Simulation summary

When Mo2Ru4AgAl in R-3m (-2.4% uniaxial strain along [0001]) is calculated with GGA-PBEsol, the density of states within about 0.2 eV of the Fermi level is 0.354 states/eV per atom, the energy relative to the unstrained cell is 8.332 meV/atom and the uniaxial stress, positive in tension is -7.997 GPa.
We ran GGA-PBEsol on ZrInSe in P4/nmm and found that its formation energy is -0.8 eV/atom.
We ran GGA-PBEsol on HfPdCuIn in F-43m (+4.5% biaxial strain in the (110) plane, other dimensions held) (remark: without LO-TO splitting) and found that its highest zone-center phonon is 144 cm-1.
We ran HISS on LuIn2Te2S2 in Cm and found that its density of states within about 0.2 eV of the Fermi level is 0.250 states/eV per atom.
We ran r²SCAN+rVV10 on Ti₆AlGaC₂ in Fm3̄m and found that its calculated band gap is 0.0 eV.
When KBaBiI₆ in P312 is calculated with DD-PBE0, the calculated smallest direct gap is 4.589 eV.
We ran r²SCAN on NaCl-type MgSe (uniaxial strain ε = -3% along [111]) (remark: without LO-TO splitting) and found that its highest zone-center phonon is 192 cm-1.
We ran r²SCAN on YPt₃Ge in P4mm and found that its formation energy is -1.0 eV/atom.